{"formula": "C₁₂H₄Br₄Se₂S₄", "sg": "P1̄", "case": "on the lattice of C12H4I4Se2S4", "xc": "DFT-HSE06", "calculated band-gap energy [eV]": 0.19}